Computed values

* BaHgSe₂ [Amm2, No. 38], +1% uniaxial strain along [100]: r2SCAN maximum first-shell Se–neighbour separation r_max 2.658 Å, average transverse strain -0.265 %
* CoPd [P4/mmm]: optB88-vdW (remark: without LO-TO splitting) maximum zone-center phonon frequency (no LO-TO splitting) 220 1/cm
* InAl₂NP₂ [P3m1, No. 156], at 16 GPa: r2SCAN relative volume change -11.55 %
* Zn₄AsPN₆ [Cm, No. 8]: r2SCAN mass per unit volume 5.702 g/cm^3, mean nearest-neighbor separation 1.795 Å, a 5.511 Å, b-axis length 9.457 Å, lattice constant c 5.046 Å, cell angle beta (conventional cell) 90.32 °